With r²SCAN, we obtain for orthorhombic Y4PSe3 (Cmmm, #65) an imaginary dielectric function ε2 (interband only) at 0.5 eV of 28, an imaginary dielectric function ε2 (interband only) at 0.75 eV of 22, an imaginary dielectric function ε2 (interband only) at 1 eV of 22, an imaginary dielectric function ε2 (interband only) at 1.25 eV of 9.9, an imaginary dielectric function ε2 (interband only) at 1.5 eV of 5.1 and an imaginary dielectric function ε2 (interband only) at 2 eV of 2.7.

Calculations on tetragonal ordered Mg0.8Zn0.2 (I4/m, #87) with r²SCAN yield an imaginary dielectric function ε2 (interband only) at 0.5 eV of 119, an imaginary dielectric function ε2 (interband only) at 0.75 eV of 98, an imaginary dielectric function ε2 (interband only) at 1 eV of 55, an imaginary dielectric function ε2 (interband only) at 1.25 eV of 46, an imaginary dielectric function ε2 (interband only) at 1.5 eV of 26 and an imaginary dielectric function ε2 (interband only) at 2 eV of 9.0.

With r²SCAN, we obtain for orthorhombic BiPd8Mg2 (Immm, #71) an imaginary dielectric function ε2 (interband only) at 0.5 eV of 74, an imaginary dielectric function ε2 (interband only) at 0.75 eV of 52, an imaginary dielectric function ε2 (interband only) at 1 eV of 37, an imaginary dielectric function ε2 (interband only) at 1.25 eV of 32, an imaginary dielectric function ε2 (interband only) at 1.5 eV of 26 and an imaginary dielectric function ε2 (interband only) at 2 eV of 16.

With r2SCAN+rVV10, we obtain for trigonal Cd2YbSb2 (P-3m1, #164) an imaginary dielectric function ε2 (interband only) at 0.5 eV of 7.7, an imaginary dielectric function ε2 (interband only) at 0.75 eV of 6.5, an imaginary dielectric function ε2 (interband only) at 1 eV of 8.4, an imaginary dielectric function ε2 (interband only) at 1.25 eV of 8.4, an imaginary dielectric function ε2 (interband only) at 1.5 eV of 6.5 and an imaginary dielectric function ε2 (interband only) at 2 eV of 6.1.

Calculations on hexagonal PdZrP (P-62m, #189) with r²SCAN yield an imaginary dielectric function ε2 (interband only) at 0.5 eV of 53, an imaginary dielectric function ε2 (interband only) at 0.75 eV of 19, an imaginary dielectric function ε2 (interband only) at 1 eV of 17, an imaginary dielectric function ε2 (interband only) at 1.25 eV of 21, an imaginary dielectric function ε2 (interband only) at 1.5 eV of 22 and an imaginary dielectric function ε2 (interband only) at 2 eV of 15.

Calculations on tetragonal Pd2Rh5Ru (I4/mmm, #139) with r²SCAN yield an imaginary dielectric function ε2 (interband only) at 3 eV of 16 and an imaginary dielectric function ε2 (interband only) at 5 eV of 3.9.

With r²SCAN, we obtain for Sc2Ru3Si (P63/mmc) an imaginary dielectric function ε2 (interband only) at 3 eV of 16 and an imaginary dielectric function ε2 (interband only) at 5 eV of 7.7.

Calculations on tetragonal Be12Pt (I4/mmm, #139) with r²SCAN yield an imaginary dielectric function ε2 (interband only) at 0.5 eV of 26, an imaginary dielectric function ε2 (interband only) at 0.75 eV of 25, an imaginary dielectric function ε2 (interband only) at 1 eV of 22, an imaginary dielectric function ε2 (interband only) at 1.25 eV of 21, an imaginary dielectric function ε2 (interband only) at 1.5 eV of 22 and an imaginary dielectric function ε2 (interband only) at 2 eV of 15.

Calculations on trigonal Nb2ScSr3O9 (P-3m1, #164) with r²SCAN yield an imaginary dielectric function ε2 (interband only) at 3 eV of 0.10 and an imaginary dielectric function ε2 (interband only) at 5 eV of 3.6.

Calculations on monoclinic InAu8Cu2 (C2/m, #12) with r²SCAN yield an imaginary dielectric function ε2 (interband only) at 3 eV of 8.4 and an imaginary dielectric function ε2 (interband only) at 5 eV of 4.8.

Calculations on orthorhombic PdSc2Se (Cmcm, #63) with r²SCAN yield an imaginary dielectric function ε2 (interband only) at 3 eV of 10 and an imaginary dielectric function ε2 (interband only) at 5 eV of 7.9.

With r²SCAN, we obtain for Pd3Cd2In2 (R-3m) an imaginary dielectric function ε2 (interband only) at 0.5 eV of 61, an imaginary dielectric function ε2 (interband only) at 0.75 eV of 56, an imaginary dielectric function ε2 (interband only) at 1 eV of 49, an imaginary dielectric function ε2 (interband only) at 1.25 eV of 29, an imaginary dielectric function ε2 (interband only) at 1.5 eV of 16 and an imaginary dielectric function ε2 (interband only) at 2 eV of 5.5.

With r²SCAN, we obtain for tetragonal SnIn7Ba2 (P-4m2, #115) an imaginary dielectric function ε2 (interband only) at 3 eV of 14 and an imaginary dielectric function ε2 (interband only) at 5 eV of 4.0.

With r²SCAN, we obtain for AuZn6Ga (P-1) an imaginary dielectric function ε2 (interband only) at 3 eV of 14 and an imaginary dielectric function ε2 (interband only) at 5 eV of 3.3.

Calculations on monoclinic GaCu4Ni (C2/m, #12) with r²SCAN yield an imaginary dielectric function ε2 (interband only) at 3 eV of 8.4 and an imaginary dielectric function ε2 (interband only) at 5 eV of 8.0.

Calculations on orthorhombic Ga5Rh3La2 (Ibam, #72) with r²SCAN yield an imaginary dielectric function ε2 (interband only) at 0.5 eV of 66, an imaginary dielectric function ε2 (interband only) at 0.75 eV of 45, an imaginary dielectric function ε2 (interband only) at 1 eV of 38, an imaginary dielectric function ε2 (interband only) at 1.25 eV of 27, an imaginary dielectric function ε2 (interband only) at 1.5 eV of 23 and an imaginary dielectric function ε2 (interband only) at 2 eV of 16.